Computed values

| compound | space group | system | theory | remark | result |
|---|---|---|---|---|---|
| Au3Ag2 | P4/m | (110) surface, 9.0 Å film | PBEsol | doubtful | density of states within about 0.2 eV of the Fermi level 0.330 states/eV per atom |
| CaSnO3 | R-3 | Hf substituting for Ca, 1 in 6 | SCAN | doubtful: it includes the strain energy of another functional's geometry | substitution energy 0.03 eV |
| cubic MnAl<sub>12</sub> | Im-3, #204 | substitutional bismuth on the manganese site, 1 in 4 | r²SCAN | - | density of states within about 0.4 eV of the Fermi level 0.361 states/eV per atom |
| Ag2Al | P-62m | neutral Al vacancy (site 1 of 2), 27-atom cell, Al-rich | r2SCAN+SOC | doubtful: it includes the strain energy of another functional's geometry | formation energy 0.36 eV |
| (110) orthorhombic K<sub>2</sub>Li<sub>2</sub>SnTe<sub>4</sub> surface | Fmm2, #42 | 8.6 Å film | LDA | - | ionization energy 5.65 eV |
| monoclinic ordered Cd<sub>0.4</sub>Hg<sub>0.6</sub>S<sub>0.2</sub>Te<sub>0.8</sub> | Cm, #8 | neutral cadmium-site vacancy (next to 3 S and 1 Te), 30-atom cell, from the pure elements | PBEsol | doubtful: it includes the strain energy of another functional's geometry | formation energy 2.19 eV |
| tetragonal TiRu<sub>3</sub>RhAl<sub>3</sub> | P4mm, #99 | substitutional hafnium on the titanium site, 1 in 4 | TM | - | density of states within about 0.4 eV of the Fermi level 0.540 states/eV per atom |
| PtCu6Zn | P-6m2 | Cd substituting for Cu (site 1 of 2), 1 in 18 | r2SCAN+SOC | - | density of states within about 0.4 eV of the Fermi level 0.339 states/eV per atom |
| cubic Ag<sub>7</sub>Al | Fm-3m, #225 | substitutional gallium on the aluminum site, 1 in 4 | BEEF-vdW | doubtful | density of states within about 0.4 eV of the Fermi level 0.247 states/eV per atom |
| rhombohedral RhPtCu<sub>2</sub> | R3m, #160 | - | PET-OMAD-S (machine-learned potential) | - | elastic constant C44 58.26 GPa; Poisson's ratio (Hill average) 0.324; longitudinal speed of sound in a polycrystal 4.859 km/s; transverse speed of sound in a polycrystal 2.478 km/s; elastic Debye temperature 351.4 K |
| monoclinic ordered HgS<sub>0.6</sub>Se<sub>0.4</sub> | C2, #5 | - | r²SCAN | - | lattice constant a 13.47 Å; lattice constant b 6.033 Å; lattice constant c 9.523 Å; β of the conventional cell 134.9 ° |
| (110) cubic CaMgAgGa surface | F-43m, #216 | 12.2 Å film | HSE06 | - | density of states within about 0.2 eV of the Fermi level 0.408 states/eV per atom |